Crystal & Symmetry & Case & Functional & Remark & Result & experimental value \\
\hline
AcN & P63mc & start: HSE06 & GW (G₀W₀@HSE06) & - & calculated band gap Eg 1.23 eV & - \\
L12 Rh3Ti & - & - & r2SCAN & - & shear modulus G 140 GPa; Young's modulus E 354 GPa & - \\
ZnSc2(011) slab & Cmcm, #63 & - & r2SCAN & - & electron work function 3.29 eV & - \\
YFe5B2 & Immm & - & PBEsol+DMFT at 600 K with a fixed double counting, paramagnetic & - & DMFT gap in the paramagnetic phase 0.0 eV; effective mass enhancement from dynamical mean-field theory 3.17; γ_DMFT per f.u. 132.2 mJ/(mol K²); largest equal-time local moment ⟨m_z²⟩^(1/2) from dynamical mean-field theory (DMFT) 2.15 μB; largest dynamically screened local magnetic moment along a single axis in the paramagnetic phase (DMFT) 1.38 μB & - \\
alpha-potassium alanate(110) slab & - & - & r2SCAN & - & surface energy γ 0.17 J/m^2 & - \\
In3CuP2Te2(001) slab & P-4m2, #115 & - & r²SCAN+rVV10 & - & surface energy γ 0.42 J/m^2 & - \\
La3SiSb & Cmmm, #65 & - & r²SCAN+rVV10 & - & B0 57 GPa & - \\
FeB-type thorium monosilicide & - & - & r2SCAN & - & calculated band gap Eg 0.00 eV & - \\
Zn2SiO5 & Imm2, #44 & - & r²SCAN+rVV10 & - & crystal density 3.69 g cm⁻³; energy relative to competing phases 122 meV/atom; E_coh 4.69 eV per atom & - \\
pyroxmangite (MnSiO3) & P-1 & - & r²SCAN+U & the magnetic order is undecided & largest local moment 4.26 μB; Js 0.00 T; lowest energy among non-FM spin configurations, referenced to FM -7 meV per magnetic atom & - \\
Na2LaCO7P & P21/m, #11 & - & r2SCAN & - & magnetic moment per atom 0.00 μB/atom & - \\
RuLa2 & Pnma, #62 & - & r2SCAN & - & volume 27.9 Å^3/atom & - \\
Cs3OCl & Pm-3m & - & HSE06 & - & calculated smallest direct band-gap energy Eg,dir 1.56 eV & - \\
double perovskite ScKRb2F6 & Fm-3m, #225 & - & r2SCAN & - & crystal density 3.34 g cm⁻³; energy relative to competing phases 10 meV/atom; E_coh 4.72 eV per atom & - \\
epsilon-titanium monoxide & - & - & r2SCAN & - & mean discharge potential against lithium with a lower cut-off of 0.05 V 0.30 V; specific capacity Q for Li at potentials ≥ 0.05 V 560 mAh/g; volume change on Li uptake down to 0.05 V 64 % & - \\
trigonal Te & P3121 & (10-10) surface & r²SCAN+rVV10 & - & ionization energy 4.94 eV & Te (P3121): ionisation energy = 4.9 eV (photoemission threshold) \\